DFT results

Calculations on pyridine adsorbed on amorphous SiO2 with 4.1 Si-CH3 per nm² (coverage 0.69 per nm², intact) with r2SCAN+rVV10 (remark: one small patch, and a learned potential made the glass) yield a minimum non-bonding separation of adsorbate C from surface H of 2.57 angstrom.